Computed values

Calculations on GdLaCo4Ni6 (Pmmm) with PBE+U yield an E_form of -0.19 eV atom⁻¹.

Calculations on Zn4S3Te (#156) with PET-MAD-S 1.6 (machine-learned potential) yield an E_form of -0.85 eV atom⁻¹.